| Compound | Space group | System | Functional | Result |
|---|---|---|---|---|
| Bi2Se(0001) slab | P-3m1 | slab: large | the study of adsorption in BEEF-vdW (on RPBE's structures) | standard deviation of the hydrogen adsorption energy over the BEEF-vdW ensemble 0.08 eV |
| Cu2SiSe3(010) slab | Imm2 | slab: large | the study of adsorption in BEEF-vdW (on RPBE's structures) | standard deviation of the hydrogen adsorption energy over the BEEF-vdW ensemble 0.06 eV |
| SrNi2As2(103) slab | I4/mmm | - | the study of adsorption in BEEF-vdW (on RPBE's structures) | standard deviation of the hydrogen adsorption energy over the BEEF-vdW ensemble 0.09 eV; standard deviation of the sulfur adsorption energy over the BEEF-vdW ensemble 0.13 eV; BEEF-vdW ensemble uncertainty in the adsorption energy difference between H and S 0.16 eV |
| Ti4GeSi7(010) slab | P-1 | - | the study of adsorption in BEEF-vdW (on RPBE's structures) | standard deviation of the hydrogen adsorption energy over the BEEF-vdW ensemble 0.16 eV; standard deviation of the sulfur adsorption energy over the BEEF-vdW ensemble 0.14 eV; BEEF-vdW ensemble uncertainty in the adsorption energy difference between H and S 0.25 eV |
| Ni2Si(210) slab | Pnma | - | the study of adsorption in BEEF-vdW (on RPBE's structures) | standard deviation of the hydrogen adsorption energy over the BEEF-vdW ensemble 0.09 eV; standard deviation of the sulfur adsorption energy over the BEEF-vdW ensemble 0.17 eV; BEEF-vdW ensemble uncertainty in the adsorption energy difference between H and S 0.18 eV |
| Cu4AuZn(010) slab | P2_1/m | slab: large | the study of adsorption in BEEF-vdW (on RPBE's structures) | standard deviation of the hydrogen adsorption energy over the BEEF-vdW ensemble 0.09 eV; standard deviation of the sulfur adsorption energy over the BEEF-vdW ensemble 0.16 eV; BEEF-vdW ensemble uncertainty in the adsorption energy difference between H and S 0.13 eV |
| Ta4Ni2N | Fd-3m | (111) surface | the study of adsorption in BEEF-vdW (on RPBE's structures) | standard deviation of the hydrogen adsorption energy over the BEEF-vdW ensemble 0.06 eV |
| monoclinic Nb6C5(131) slab | - | - | the study of adsorption in BEEF-vdW (on RPBE's structures) | standard deviation of the hydrogen adsorption energy over the BEEF-vdW ensemble 0.09 eV; BEEF-vdW ensemble standard deviation of the OH adsorption energy 0.27 eV; standard deviation of E_ads(H) − E_ads(OH) over the BEEF-vdW ensemble 0.21 eV |
| ZrFe4Al(111) slab | F-43m | - | the study of adsorption in BEEF-vdW (on RPBE's structures) | standard deviation of the hydrogen adsorption energy over the BEEF-vdW ensemble 0.06 eV; standard deviation of the sulfur adsorption energy over the BEEF-vdW ensemble 0.12 eV; BEEF-vdW ensemble uncertainty in the adsorption energy difference between H and S 0.10 eV |
| BeAlB(111) slab | F-43m | - | the study of adsorption in BEEF-vdW (on RPBE's structures) | standard deviation of the hydrogen adsorption energy over the BEEF-vdW ensemble 0.13 eV; BEEF-vdW ensemble standard deviation of the CO adsorption energy 0.21 eV; standard deviation of E_ads(H) − E_ads(CO) over the BEEF-vdW ensemble 0.23 eV |
| TiPdSi(210) slab | Pnma | - | the study of adsorption in BEEF-vdW (on RPBE's structures) | standard deviation of the hydrogen adsorption energy over the BEEF-vdW ensemble 0.08 eV; standard deviation of the sulfur adsorption energy over the BEEF-vdW ensemble 0.14 eV; BEEF-vdW ensemble uncertainty in the adsorption energy difference between H and S 0.17 eV |
| Pd6Au5As(113) slab | P4mm | slab: large | the study of adsorption in BEEF-vdW (on RPBE's structures) | standard deviation of the hydrogen adsorption energy over the BEEF-vdW ensemble 0.11 eV; BEEF-vdW ensemble standard deviation of the OOH adsorption energy 0.42 eV; standard deviation of E_ads(H) − E_ads(OOH) over the BEEF-vdW ensemble 0.40 eV |
| HfMoN(001) slab | P4/nmm | slab: large | the study of adsorption in BEEF-vdW (on RPBE's structures) | standard deviation of the hydrogen adsorption energy over the BEEF-vdW ensemble 0.20 eV |
| SrAu5In | I-4m2 | (110) surface | the study of adsorption in BEEF-vdW (on RPBE's structures) | standard deviation of the hydrogen adsorption energy over the BEEF-vdW ensemble 0.22 eV; standard deviation of the oxygen adsorption energy over the BEEF-vdW ensemble 0.26 eV; BEEF-vdW ensemble uncertainty in the adsorption energy difference between H and O 0.38 eV |
| NaZnGe | Imm2 | (010) surface, slab: large | the study of adsorption in BEEF-vdW (on RPBE's structures) | standard deviation of the hydrogen adsorption energy over the BEEF-vdW ensemble 0.07 eV |
| ZrTiMo(011) slab | Imma | - | the study of adsorption in BEEF-vdW (on RPBE's structures) | standard deviation of the hydrogen adsorption energy over the BEEF-vdW ensemble 0.08 eV |
| ScZr2Si2(310) slab | P4/mbm | - | the study of adsorption in BEEF-vdW (on RPBE's structures) | standard deviation of the hydrogen adsorption energy over the BEEF-vdW ensemble 0.14 eV |
| Co5Al4Ge(001) slab | P4/mmm | - | the study of adsorption in BEEF-vdW (on RPBE's structures) | standard deviation of the hydrogen adsorption energy over the BEEF-vdW ensemble 0.07 eV; BEEF-vdW ensemble standard deviation of the CO adsorption energy 0.16 eV; standard deviation of E_ads(H) − E_ads(CO) over the BEEF-vdW ensemble 0.12 eV |
| CaF2-type NiSi2(111) slab | - | - | the study of adsorption in BEEF-vdW (on RPBE's structures) | standard deviation of the hydrogen adsorption energy over the BEEF-vdW ensemble 0.11 eV; BEEF-vdW ensemble standard deviation of the CO adsorption energy 0.12 eV; standard deviation of E_ads(H) − E_ads(CO) over the BEEF-vdW ensemble 0.10 eV |
| V3Cr2(105) slab | I4/mmm | slab: large | the study of adsorption in BEEF-vdW (on RPBE's structures) | standard deviation of the hydrogen adsorption energy over the BEEF-vdW ensemble 0.05 eV |
| Mn5Ge(0001) slab | P-3m1 | slab: large | the study of adsorption in BEEF-vdW (on RPBE's structures) | standard deviation of the hydrogen adsorption energy over the BEEF-vdW ensemble 0.09 eV; BEEF-vdW ensemble standard deviation of the CH3 adsorption energy 0.11 eV; standard deviation of E_ads(H) − E_ads(CH3) over the BEEF-vdW ensemble 0.10 eV |
| Hf4C3As | P63/mmc | (0001) surface | the study of adsorption in BEEF-vdW (on RPBE's structures) | standard deviation of the hydrogen adsorption energy over the BEEF-vdW ensemble 0.12 eV |
| ScZr3O(100) slab | Pm-3m | - | the study of adsorption in BEEF-vdW (on RPBE's structures) | standard deviation of the hydrogen adsorption energy over the BEEF-vdW ensemble 0.11 eV |
| Hf2Se | P63/mmc | (0001) surface | the study of adsorption in BEEF-vdW (on RPBE's structures) | standard deviation of the hydrogen adsorption energy over the BEEF-vdW ensemble 0.07 eV |